Calculated properties

B7GaNb6Ti2 (Fmm2) (pair arrangement: intermediate) was studied in SevenNet-l3i5 (machine-learned potential), where its pair interaction energy E_int (negative values indicate attraction) equals -0.033 eV.
Ta11TiAl3C9 (Cm) (far pair) was studied in r²SCAN+SOC (remark: doubtful: it includes the strain energy of another functional's geometry), where its pair interaction energy E_int (negative values indicate attraction) equals 0.291 eV.
Within PBEsol, Cd4P7Te (P1) (pair arrangement: intermediate) is found to have a pair interaction energy E_int (negative values indicate attraction) of -0.592 eV.
Within LDA, C4Mg7Pd (Fd-3m) (dopants far apart) (remark: doubtful: it includes the strain energy of another functional's geometry) is found to have a pair interaction energy E_int (negative values indicate attraction) of -0.908 eV.
Within PET-OMat-S (machine-learned potential), Ba4NO5Sr2 (C2) (two solute atoms near each other) (remark: doubtful: the cell, or its vacuum, may be too small for this result) is found to have a pair interaction energy E_int (negative values indicate attraction) of -0.063 eV.
Within r2SCAN, As2In6P5Zn (C2) (two solute atoms near each other) (remark: doubtful) is found to have a pair interaction energy E_int (negative values indicate attraction) of 0.121 eV.
Br3F3InO3Sn5 (P1) (two solute atoms near each other) was studied in LDA (remark: doubtful: it includes the strain energy of another functional's geometry), where its pair interaction energy E_int (negative values indicate attraction) equals -0.288 eV.
Within PET-OMAD-S (machine-learned potential), Ag8Ca2GeLa2Si7 (I4/mmm) (two solute atoms near each other) is found to have a pair interaction energy E_int (negative values indicate attraction) of -0.002 eV.
Au2Ca9Mg9Pd16Si18 (C2/m) (dopants far apart) was studied in PBEsol (remark: doubtful), where its pair interaction energy E_int (negative values indicate attraction) equals -0.010 eV.
Within PET-OMat-S (machine-learned potential), As5Co3La3Ni3P (P2) (dopants far apart) is found to have a pair interaction energy E_int (negative values indicate attraction) of 0.121 eV.
Within rMS-RPBEl, Ta9As2Te16 (P1) (far pair) (remark: doubtful: it includes the strain energy of another functional's geometry) is found to have a pair interaction energy E_int (negative values indicate attraction) of 0.364 eV.
Within MS0, Bi12Ge3Si2Te19 (Cm) (two solute atoms near each other) (remark: doubtful: it includes the strain energy of another functional's geometry) is found to have a pair interaction energy E_int (negative values indicate attraction) of -0.960 eV.
Within PBEsol, Zn25Cd2 (P1) (middle pair) (remark: doubtful: the reference from which the result counts may be unsound) is found to have a pair interaction energy E_int (negative values indicate attraction) of -0.065 eV.
Within SevenNet-l3i5 (machine-learned potential), Al6As3Ga12N13O2 (P31m) (pair arrangement: intermediate) (remark: doubtful: the cells may differ in a second way, such as a distortion that only some of them made, so their differences needn't come from the stated change) is found to have a pair interaction energy E_int (negative values indicate attraction) of -0.268 eV.
PdW15 (R-3m) (two solute atoms near each other) was studied in HSE06 (remark: doubtful: it includes the strain energy of another functional's geometry), where its pair interaction energy E_int (negative values indicate attraction) equals -0.637 eV.
Within r2SCAN, CrIn7Ni8 (Fd-3m) (dopants far apart) (remark: doubtful) is found to have a pair interaction energy E_int (negative values indicate attraction) of 0.012 eV.